GaAl₅As₄Sb₂ in P3m1, No. 156
functional: GGA-PBEsol
shear modulus (Hill average): 32.92 GPa
Young's modulus (Hill average): 84.18 GPa
elastic constant C11: 109.9 GPa
elastic constant C12: 44.47 GPa
elastic constant C13: 32.05 GPa
elastic constant C33: 133.7 GPa